Simulation summary

Crystal	Symmetry	Case	Method	Undoped Seebeck coefficient at 900 K [μV/K]
TlBiS4	Ibca, No. 73	temperature: 900, bands: hse06	Boltzmann transport at a constant relaxation time (r2SCAN's bands fitted to HSE06's, with spin-orbit coupling)	69